First-principles data

Compound & Symmetry & Functional & Result \\
\hline
C₁₄H₁₈O₃ & P1, No. 1 & r²SCAN+rVV10 & atomic volume 8.4 Å³ per atom \\
TmRhSn & P6̄2m, No. 189 & r²SCAN & average volume of thulium atoms by Bader partitioning 15.1 Å3; average volume of rhodium atoms by Bader partitioning 22.9 Å3; average volume of tin atoms by Bader partitioning 22.6 Å3 \\